DFT results

crystal	system	method	remark	charge state stable throughout the band gap of amorphous InGaZnO4 [e]
V_O defect in the interface region of a-SiO2 on a-InGaZnO4	1.3 Å deep in a-InGaZnO4, measured from interface 1	r²SCAN	one site in one model; shallow levels aren't counted; a lower structure may be missing	2
an O vacancy near the interface of amorphous Al2O3 on amorphous InGaZnO4	0.2 Å into the amorphous InGaZnO4 from interface 1, at a site bonded to 1 Al + 1 Ga + 1 Zn	HSE	one site in one model; shallow levels aren't counted; a lower structure may be missing	2
Al on Ga's site near the interface of amorphous HfO2 on amorphous InGaZnO4	1.0 Å into the amorphous InGaZnO4 from interface 1	TASK	one site in one model; shallow levels aren't counted	0.00